PBEsol predicts that Al3Sc (L12, Cu3Au structure type), Σ5 (310)[001] symmetric tilt GB, Cu on Al site (1 solute atom per 1.06 nm²) (remark: not checked against measurements) has a segregation energy from a substitutional site in bulk Al3Sc (negative if bound) (most stable site) of -0.65 eV.